Calculated properties

At the LAK on r2SCAN geometries level, a Zn atom (bonded to 4 O at 1.94 to 2.05 Å) in reduced-density amorphous InGaZnO4 (ρ = 5.24 g cm⁻³) (pristine, quenched model 3) (remark: such values missed their lab check; a learned potential made the glass) shows a quadrupole coupling C_Q of ⁶⁷Zn of 30.5 MHz. According to DFT (r2SCAN), a Zn atom (bonded to 4 O; 3.40 Å from the defect) at an O vacancy holding one H (charge -1; as H on metal; the missing O was bonded to 1 In and 3 Zn; nearest metals Zn at 1.8 Å, Zn at 2.2 Å, In at 2.3 Å, Zn at 2.5 Å and Zn at 3.1 Å) in amorphous oxide of In and Zn in the atomic ratio 1:5 (remark: such values missed their lab check; a learned potential made the glass; it may ionize in a larger cell; metals trap two of the electrons, and in HSE06 such forms are almost never as stable as charge +1) has a quadrupole coupling C_Q of ⁶⁷Zn of 16.1 MHz and a field-gradient asymmetry η of 0.27. At the HSE06 on r2SCAN geometries level, a Zn atom (bonded to 3 O; 3.46 Å from the defect) at an O vacancy holding one H (charge +1; as H on metal; the missing O was bonded to 1 In, 1 Ga and 2 Zn; nearest metals In at 2.0 Å, Zn at 2.3 Å, Zn at 2.4 Å, Ga at 2.7 Å and Zn at 3.5 Å) in amorphous In-Ga-Zn-O (In:Ga:Zn = 1:1:2) (remark: such values missed their lab check; a learned potential made the glass; includes a lasting rearrangement of the glass) shows a quadrupole coupling C_Q of ⁶⁷Zn of 50.6 MHz. According to LAK on r2SCAN geometries, a Zn atom (bonded to 4 O; 3.87 Å from the defect) at an O vacancy (charge +2; the missing O was bonded to 1 Ga and 2 Zn; nearest metals Zn at 2.4 Å, Zn at 2.6 Å, Ga at 2.8 Å, Ga at 3.4 Å and Ga at 3.4 Å) in amorphous In-Ga-Zn-O (In:Ga:Zn = 1:3:2) (remark: such values missed their lab check; a learned potential made the glass) has a quadrupole coupling C_Q of ⁶⁷Zn of 14.8 MHz.